Calculated properties

C2H7NS in Cc / r2SCAN+rVV10 / calculated band gap: 3.94 eV
DyPN2 in Pmmn, #59 / r²SCAN (remark: 4f levels left out) / calculated band gap: 0.98 eV
LiMgCrF6 in P-31c, #163 / HSE / calculated band gap: 5.97 eV
KCu2(SO4)2(OH)2 in C2/m, #12 / HSE / calculated band gap: 2.21 eV
Li2BaHfCl8 in C2/m, #12 / HSE / calculated band gap: 4.79 eV
CsK2MnBr5 in I4/mcm / HSE / calculated band gap: 4.81 eV
NaBa4Bi3O12 in Im-3m, #229 / HSE / calculated band gap: 2.09 eV
Rb2NaPaS4 in P2/m, #10 / r2SCAN+rVV10 / calculated band gap: 1.86 eV
Rb3Tl3CaBr8 in R-3m, #166 / HSE / calculated band gap: 4.37 eV
CaMg6MnO8 in P4/mmm, #123 / r2SCAN+U / calculated band gap: 3.17 eV
Li2SrUF8 in I-4, #82 / HSE / calculated band gap: 3.44 eV
NaBi2ScO6 in R3, #146 / r²SCAN / calculated band gap: 1.12 eV
Rb3Sr(PO4)2 in C2/m, #12 / HSE / calculated band gap: 1.16 eV
Rb2PbSnBr6 in P2_1/c, #14 / r2SCAN+rVV10 / calculated band gap: 1.84 eV
Ta4Mo in I4/mmm / r²SCAN / calculated band gap: 0.00 eV
BaMg2CrN4 in Pmn21 / HSE / calculated band gap: 2.60 eV
Rb2YNpSe4 in P2/m, #10 / HSE / calculated band gap: 1.60 eV
Ba2CuAs2 in C2/m, #12 / r2SCAN+rVV10 / calculated band gap: 0.00 eV
C10H10Cl2N2O in P-1 / HSE / calculated band gap: 4.76 eV
Cu5AsSe6 in C2/m, #12 / r²SCAN / calculated band gap: 0.00 eV
Ba3Sc2O5Te in P4/mmm, #123 / GW (G0W0 from r2SCAN) / calculated band gap: 3.46 eV
CaPt2AlSn in P4/nmm, #129 / r²SCAN / calculated band gap: 0.00 eV
RhOsO4 in Cmmm, #65 / HSE / calculated band gap: 0.67 eV
Eu2CuO4 in I4/mmm, #139 / HSE / calculated band gap: 2.50 eV; vs expt.: band gap 1.7 eV